Computed values

We ran r2SCAN on In3PtMg3 (P63/mmc, hexagonal) and found that its plasma energy is 5.69 eV, its root-mean-square Fermi velocity is 9.18 ×10⁵ m/s, its interconnect figure of merit ρλ is 14.4 ×10⁻¹⁶ Ω m², its smallest intraband plasma frequency is 5.26 eV, its largest principal plasma frequency is 6.45 eV and its ρλ along the most favorable axis is 11.7 ×10⁻¹⁶ Ω m².
When NpPa2O7 (R-3m, rhombohedral) is calculated with HSE06, the theoretical Eg is 3.17 eV.
We ran r2SCAN on Pt2V3Ti3 (Pmm2, orthorhombic) and found that its plasma energy is 2.45 eV, its root-mean-square Fermi velocity is 2.58 ×10⁵ m/s, its interconnect figure of merit ρλ is 22.3 ×10⁻¹⁶ Ω m², its smallest intraband plasma frequency is 1.78 eV, its largest principal plasma frequency is 3.14 eV and its ρλ along the most favorable axis is 14.3 ×10⁻¹⁶ Ω m².
We ran r2SCAN on GaCu2Ni2 (C2/m, monoclinic) and found that its closest Cu–Cu contact distance is 2.44 Å and its shortest Ni–Ga bond length is 2.48 Å.
We ran r2SCAN on K2BO3H (Pnma, orthorhombic) and found that its formation energy is -2.04 eV/atom.
We ran r2SCAN on Sr3SiO5 (P4/ncc, tetragonal) and found that its rigidity modulus is 51.2 GPa, its E is 121 GPa, its Poisson ratio (ν) is 0.18, its ρ_calc is 4.72 g/cm^3, its bulk modulus is 58.9 GPa and its universal anisotropy index (5G_V/GR + KV/KR − 6) is 0.63.
When YPd (Pm-3m) is calculated with r2SCAN, the Y 4d PDOS at EF (states/eV/Y atom) is 0.66 and the Pd 4d PDOS at EF (states/eV/Pd atom) is 0.17.
When HfZrPd2 (P4/mmm) is calculated with r2SCAN, the real relative permittivity (n² − k²) at 633 nm is -11 and the dielectric loss factor ε″ at 633 nm wavelength is 9.6.
We ran r2SCAN on Fe2Rh (P-3m1) and found that its average Bader volume per Fe atom is 11.0 Å^3 and its average Bader volume per Rh atom is 16.6 Å^3.
When AuAlAt4 (I-4) is calculated with r2SCAN shifted to the HSE06 gap+SOC, the theoretical absorption onset relative to the band gap is 0.07 eV, the absorption threshold for vertical transitions at α = 10 μm⁻¹ is 2.51 eV, the absorption coefficient at 589 nm from direct transitions is 5.4 per μm and the ideal solar cell efficiency η (thickness L = 0.5 μm, direct absorption) is 30.1 %.
We ran r2SCAN shifted to the HSE06 gap on N2H8NaAlF6 (Fm-3m, cubic) and found that its absorption threshold for vertical transitions at α = 10 μm⁻¹ is 9.77 eV, its absorption coefficient at 589 nm from direct transitions is 0.00 per μm and its ideal solar cell efficiency η (thickness L = 0.5 μm, direct absorption) is 0.0 %.
We ran r2SCAN+rVV10 on C24H24CuN6O8S2 (P-1, triclinic) and found that its average N Bader charge is -0.74 e, its average H Bader charge is 0.25 e, its average Cu Bader charge is 1.21 e, its average C Bader charge is 0.06 e, its average O Bader charge is -1.37 e and its average S Bader charge is 3.38 e.
We ran r2SCAN on TiNbMo6 (P4/mmm) and found that its rigidity modulus is 92.6 GPa, its E is 246 GPa, its Poisson ratio (ν) is 0.33, its ρ_calc is 9.39 g/cm^3, its bulk modulus is 240 GPa and its universal anisotropy index (5G_V/GR + KV/KR − 6) is 0.51.
When TiZrAs2 (P-6m2, hexagonal) is calculated with r2SCAN, the Zr 4d PDOS at EF (states/eV/Zr atom) is 0.57, the Ti 3d PDOS at EF (states/eV/Ti atom) is 0.93, the As 4s PDOS at EF (states/eV/As atom) is 0.003 and the As 4p PDOS at EF (states/eV/As atom) is 0.043.
When Ca3Y4Se8 (C2/m) is calculated with r2SCAN+rVV10, the average Bader volume per Ca atom is 13.4 Å^3, the average Bader volume per Y atom is 15.8 Å^3 and the average Bader volume per Se atom is 35.5 Å^3.
We ran r2SCAN on Ga3Zn4Th (P4/mmm, tetragonal) and found that its average Bader volume per Th atom is 24.0 Å^3, its average Bader volume per Zn atom is 16.2 Å^3 and its average Bader volume per Ga atom is 18.5 Å^3.
We ran r2SCAN+U on PuNaFr2Cl6 (Fm-3m, cubic) and found that its Cl-site Vzz is 3.57 ×10²¹ V/m², its ηQ(Cl) is 0.03, its Cl NQCC (absolute value) is 7.06 MHz and its Cl NQR frequency ν_NQR (highest line) is 3.53 MHz.
We ran r2SCAN on SnPd8Ge2 (Immm, orthorhombic) and found that its reflectance at a wavelength of 450 nm is 55 %, its reflectance at a wavelength of 550 nm is 61 %, its reflectance at a wavelength of 633 nm is 62 % and its reflectance at a wavelength of 650 nm is 62 %.
We ran r2SCAN on Al3RhSc2YSi2 (Amm2, orthorhombic) and found that its reflectance at a wavelength of 450 nm is 51 %, its reflectance at a wavelength of 550 nm is 47 %, its reflectance at a wavelength of 633 nm is 49 % and its reflectance at a wavelength of 650 nm is 49 %.
We ran r2SCAN+rVV10 shifted to the HSE06 gap on KRb3Br4 (Cmmm, orthorhombic) and found that its static index of refraction (electronic only) is 1.60, its ion-clamped dielectric constant is 2.57, its refractive index at a wavelength of 589 nm is 1.63, its optical birefringence (λ → ∞) is 0.000, its Δn(589 nm) is 0.000 and its Abbe coefficient is 39.
When N2O14S3 (Cc, monoclinic) is calculated with r2SCAN+rVV10, the shortest N–O bond length is 1.11 Å and the shortest S–O bond length is 1.42 Å.
We ran r2SCAN shifted to the HSE06 gap on AuCaO2 (C2/m, monoclinic) and found that its static index of refraction (electronic only) is 2.56, its ion-clamped dielectric constant is 6.57, its refractive index at a wavelength of 589 nm is 2.94, its optical birefringence (λ → ∞) is 0.641, its Δn(589 nm) is 1.114 and its absorption threshold for vertical transitions at α = 1 μm⁻¹ is 2.45 eV.
When Ba2Ga7Sn (P-4m2) is calculated with r2SCAN, the C11 is 74.2 GPa, the C12 is 46.4 GPa, the C13 is 31.7 GPa, the C33 is 95.8 GPa, the C44 is 47.2 GPa and the C66 is 34.4 GPa.
When C6H15NO4 (P-3, trigonal) is calculated with r2SCAN+rVV10, the E_above_hull is 236 meV/atom, the E_coh per atom is 4.11 eV/atom and the ρ_calc is 1.47 g/cm^3.